Simulation summary

| compound | case | theory | remark | result |
|---|---|---|---|---|
| melt-quenched amorphous InGaZnO4 (quench rate 270 K/ps) | In atom (bonded to 5 O; 3.67 Å from the defect) at interstitial H (charge -1; as H on metal; nearest metals Zn at 1.7 Å, In at 1.8 Å, Zn at 2.9 Å, Ga at 3.2 Å and In at 3.4 Å) | HSE06 on r2SCAN geometries | such values missed their lab check, which had only other elements; a learned potential made the glass; usually not the lowest form at this charge; includes a lasting rearrangement of the glass | quadrupole coupling C_Q of ¹¹⁵In 293 MHz |
| amorphous In-Zn-O with In:Zn = 1:1 | In atom (bonded to 5 O at 2.05 to 2.45 Å), pristine, quenched model 2 | DFT (r2SCAN) | such values missed their lab check, which had only other elements; a learned potential made the glass; the sign means little, as η is near 1 | quadrupole coupling C_Q of ¹¹⁵In 225 MHz; field-gradient asymmetry η 0.93 |
| amorphous In-Ga-Zn-O (In:Ga:Zn = 2:1:1) | In atom (bonded to 6 O at 2.12 to 2.31 Å), pristine, quenched model 6 | r2SCAN with semicore states | such values missed their lab check, which had only other elements; a learned potential made the glass | quadrupole coupling C_Q of ¹¹⁵In 221 MHz |
| amorphous In-Ga-Zn-O (In:Ga:Zn = 4:1:1) | In atom (bonded to 6 O at 2.10 to 2.53 Å), pristine, quenched model 4 | DFT (r2SCAN) | such values missed their lab check, which had only other elements; a learned potential made the glass | quadrupole coupling C_Q of ¹¹⁵In -106 MHz; field-gradient asymmetry η 0.73 |
| amorphous In-Ga-Zn oxide (In:Ga:Zn = 10:1:1) | In atom (with a share of the trapped electrons; neighbours O at 2.08, 2.11, 2.21 and 2.42 Å; nearest metal In at 2.91 Å; 3.49 Å from the defect) at interstitial H (charge -1; as a hydroxyl; nearest metals Ga at 2.4 Å, In at 2.4 Å, Zn at 2.6 Å, In at 2.8 Å and In at 3.1 Å) | LAK on r2SCAN geometries | such values missed their lab check, which had only other elements; a learned potential made the glass; metals trap two of the electrons, and in HSE06 such forms are almost never as stable as charge +1; includes a lasting rearrangement of the glass; the sign means little, as η is near 1 | quadrupole coupling C_Q of ¹¹⁵In -122 MHz; field-gradient asymmetry η 0.90 |
| amorphous In-Ga-Zn oxide (In:Ga:Zn = 2:1:3) | In atom (bonded to 5 O; 3.60 Å from the defect) at an O vacancy holding one H (charge +1; as H on metal; the missing O was bonded to 1 In, 2 Ga and 1 Zn; nearest metals Ga at 1.8 Å, Zn at 2.0 Å, Ga at 2.3 Å, In at 2.6 Å and In at 3.3 Å) | DFT (r2SCAN) | such values missed their lab check, which had only other elements; a learned potential made the glass | quadrupole coupling C_Q of ¹¹⁵In 240 MHz; field-gradient asymmetry η 0.69 |
| amorphous In-Ga-Zn-O (In:Ga:Zn = 5:1:6) | In atom (bonded to 6 O at 2.14 to 2.32 Å), pristine, quenched model 4 | DFT (r2SCAN) | such values missed their lab check, which had only other elements; a learned potential made the glass | quadrupole coupling C_Q of ¹¹⁵In -173 MHz; field-gradient asymmetry η 0.80 |
| amorphous In-Zn oxide (In:Zn = 1:5) | In atom (bonded to 5 O; 3.60 Å from the defect) at interstitial H (charge +1; as a hydroxyl; nearest metals Zn at 2.4 Å, In at 2.8 Å, Zn at 2.8 Å, Zn at 2.8 Å and In at 2.9 Å) | LAK on r2SCAN geometries | such values missed their lab check, which had only other elements; a learned potential made the glass; includes a lasting rearrangement of the glass | quadrupole coupling C_Q of ¹¹⁵In -170 MHz |
| amorphous In-Ga-O with In:Ga = 1:1 | In atom (bonded to 5 O; 3.19 Å from the defect) at interstitial H (charge +1; as a hydroxyl; nearest metals Ga at 2.4 Å, Ga at 2.5 Å, In at 2.5 Å, In at 2.6 Å and Ga at 3.1 Å) | DFT (r2SCAN) | such values missed their lab check, which had only other elements; a learned potential made the glass | quadrupole coupling C_Q of ¹¹⁵In -396 MHz; field-gradient asymmetry η 0.58 |
| amorphous In-Zn-O with In:Zn = 1:3 | In atom (bonded to 6 O at 2.07 to 2.25 Å), pristine, quenched model 1 | r2SCAN with semicore states | such values missed their lab check, which had only other elements; a learned potential made the glass | quadrupole coupling C_Q of ¹¹⁵In -221 MHz |
| amorphous In-Ga-Zn-O (In:Ga:Zn = 2:3:1) | In atom (bonded to 5 O; 3.95 Å from the defect) at interstitial H (charge +1; as a hydroxyl; nearest metals Ga at 2.4 Å, In at 2.6 Å, In at 2.9 Å, Zn at 3.0 Å and Ga at 3.1 Å) | LAK on r2SCAN geometries | such values missed their lab check, which had only other elements; a learned potential made the glass; includes a lasting rearrangement of the glass; the sign means little, as η is near 1 | quadrupole coupling C_Q of ¹¹⁵In -205 MHz |
| amorphous In-Ga-O with In:Ga = 3:1 | In atom (bonded to 5 O; to 6 O without the defect; 3.69 Å from the defect) at an O vacancy (charge 0; the missing O was bonded to 2 In and 1 Ga; nearest metals Ga at 1.6 Å, In at 2.2 Å, In at 2.6 Å, Ga at 3.0 Å and In at 3.6 Å) | DFT (r2SCAN) | such values missed their lab check, which had only other elements; a learned potential made the glass | quadrupole coupling C_Q of ¹¹⁵In 292 MHz; field-gradient asymmetry η 0.89 |
| amorphous In-Ga-O with In:Ga = 2:1 | In atom (bonded to 5 O at 2.06 to 2.22 Å), pristine, quenched model 2 | r2SCAN with semicore states | such values missed their lab check, which had only other elements; a learned potential made the glass | quadrupole coupling C_Q of ¹¹⁵In 212 MHz |
| amorphous In-Ga-Zn-O (In:Ga:Zn = 2:1:2) | In atom (bonded to 5 O; 3.61 Å from the defect) at an O vacancy holding one H (charge -1; as H on metal; the missing O was bonded to 1 In, 1 Ga and 1 Zn; nearest metals Ga at 1.9 Å, Zn at 1.9 Å, In at 2.2 Å, In at 3.5 Å and Ga at 3.5 Å) | DFT (r2SCAN) | such values missed their lab check, which had only other elements; a learned potential made the glass; it may ionize in a larger cell; metals trap two of the electrons, and in HSE06 such forms are almost never as stable as charge +1; the sign means little, as η is near 1 | quadrupole coupling C_Q of ¹¹⁵In 154 MHz; field-gradient asymmetry η 0.95 |
| amorphous form of In2O3 | In atom (bonded to 5 O; 3.16 Å from the defect) at an O vacancy (charge +2; the missing O was bonded to 3 In; nearest metals In at 2.5 Å, In at 2.9 Å, In at 3.2 Å, In at 3.6 Å and In at 3.8 Å) | DFT (r2SCAN) | such values missed their lab check, which had only other elements; a learned potential made the glass; includes a lasting rearrangement of the glass; the sign means little, as η is near 1 | quadrupole coupling C_Q of ¹¹⁵In 334 MHz; field-gradient asymmetry η 0.90 |
| amorphous In-Zn oxide (In:Zn = 5:1) | In atom (bonded to 7 O; to 6 O without the defect; 3.93 Å from the defect) at an O vacancy holding two H (charge 0; as two H on metals; the missing O was bonded to 3 In; nearest metals In at 2.0 Å, In at 2.1 Å, In at 2.3 Å, In at 2.8 Å and In at 3.3 Å) | LAK on r2SCAN geometries | such values missed their lab check, which had only other elements; a learned potential made the glass | quadrupole coupling C_Q of ¹¹⁵In 93 MHz |
| amorphous In-Ga-Zn oxide (In:Ga:Zn = 1:4:1) | In atom (bonded to 5 O; 3.39 Å from the defect) at an O vacancy holding one H (charge -1; as H on metal; the missing O was bonded to 1 In and 2 Ga; nearest metals Ga at 1.4 Å, In at 1.9 Å, Ga at 2.1 Å, In at 3.4 Å and Ga at 3.5 Å) | HSE06 on r2SCAN geometries | such values missed their lab check, which had only other elements; a learned potential made the glass; metals trap two of the electrons, and in HSE06 such forms are almost never as stable as charge +1 | quadrupole coupling C_Q of ¹¹⁵In -223 MHz |
| amorphous In-Ga-Zn-O (In:Ga:Zn = 4:2:3) | In atom (bonded to 5 O; 3.79 Å from the defect) at an O vacancy holding one H (charge +1; as H on metal; the missing O was bonded to 2 In and 2 Ga; nearest metals Ga at 1.8 Å, Ga at 2.1 Å, In at 2.5 Å, In at 2.5 Å and Zn at 3.2 Å) | DFT (r2SCAN) | such values missed their lab check, which had only other elements; a learned potential made the glass | quadrupole coupling C_Q of ¹¹⁵In -153 MHz; field-gradient asymmetry η 0.70 |
| amorphous In-Ga-Zn-O (In:Ga:Zn = 3:2:1) | In atom (bonded to 6 O; 3.82 Å from the defect) at interstitial H (charge -1; as a hydroxyl; nearest metals Zn at 2.5 Å, Ga at 2.5 Å, In at 2.7 Å, In at 2.8 Å and Ga at 3.0 Å) | LAK on r2SCAN geometries | such values missed their lab check, which had only other elements; a learned potential made the glass; metals trap two of the electrons, and in HSE06 such forms are almost never as stable as charge +1 | quadrupole coupling C_Q of ¹¹⁵In 172 MHz |
| amorphous In-Ga-Zn oxide (In:Ga:Zn = 1:1:4) | In atom (with a share of the trapped electrons; neighbours O at 2.05, 2.06 and 2.08 Å; nearest metal In at 2.66 Å; 2.49 Å from the defect) at interstitial H (charge -1; as a hydroxyl; nearest metals Zn at 2.2 Å, Zn at 2.3 Å, In at 2.5 Å, Zn at 2.7 Å and Zn at 2.9 Å) | DFT (r2SCAN) | such values missed their lab check, which had only other elements; a learned potential made the glass; metals trap two of the electrons, and in HSE06 such forms are almost never as stable as charge +1; includes a lasting rearrangement of the glass | quadrupole coupling C_Q of ¹¹⁵In -195 MHz; field-gradient asymmetry η 0.35 |
| amorphous In-Ga-Zn oxide (In:Ga:Zn = 3:1:1) | In atom (bonded to 6 O at 2.16 to 2.35 Å), defect-free, quenched sample 2 | r2SCAN with semicore states | such values missed their lab check, which had only other elements; a learned potential made the glass; the sign means little, as η is near 1 | quadrupole coupling C_Q of ¹¹⁵In 201 MHz |
| amorphous In-Ga-Zn oxide (In:Ga:Zn = 2:2:1) | In atom (bonded to 6 O; 3.43 Å from the defect) at interstitial H (charge -1; as H on metal; nearest metals In at 1.8 Å, In at 1.9 Å, Ga at 2.7 Å, Ga at 3.2 Å and In at 3.4 Å) | LAK on r2SCAN geometries | such values missed their lab check, which had only other elements; a learned potential made the glass; usually not the lowest form at this charge | quadrupole coupling C_Q of ¹¹⁵In -57 MHz |
| amorphous In-Zn oxide (In:Zn = 1:2) | In atom (bonded to 5 O at 2.05 to 2.23 Å), defect-free, quenched sample 1 | r2SCAN with semicore states | such values missed their lab check, which had only other elements; a learned potential made the glass | quadrupole coupling C_Q of ¹¹⁵In 130 MHz |
| amorphous In-Ga-Zn-O (In:Ga:Zn = 1:3:2) | In atom (with a share of the trapped electrons; neighbours O at 2.10, 2.22, 2.30 and 2.49 Å; nearest metal Ga at 2.65 Å; 3.44 Å from the defect) at interstitial H (charge -1; as a hydroxyl; nearest metals Ga at 2.4 Å, Zn at 2.5 Å, Zn at 2.5 Å, Zn at 2.7 Å and Ga at 2.7 Å) | DFT (r2SCAN) | such values missed their lab check, which had only other elements; a learned potential made the glass; metals trap two of the electrons, and in HSE06 such forms are almost never as stable as charge +1; includes a lasting rearrangement of the glass; the sign means little, as η is near 1 | quadrupole coupling C_Q of ¹¹⁵In -468 MHz; field-gradient asymmetry η 0.92 |
| amorphous In-Ga-O with In:Ga = 1:2 | In atom (bonded to 5 O; 3.16 Å from the defect) at an O vacancy holding one H (charge +1; as H on metal; the missing O was bonded to 1 In and 2 Ga; nearest metals Ga at 1.9 Å, Ga at 2.0 Å, In at 2.3 Å, In at 3.3 Å and Ga at 3.5 Å) | LAK on r2SCAN geometries | such values missed their lab check, which had only other elements; a learned potential made the glass | quadrupole coupling C_Q of ¹¹⁵In -197 MHz |